Crystal & Symmetry & Functional & D$_{calc}$ [g/cm3] & Energy relative to competing phases [meV/atom] & Density of states at the Fermi level [per eV per atom] \\
\hline
Ti5Ta & P6/mmm & GGA-PBEsol & 6.97 & 38 & 1.12 \\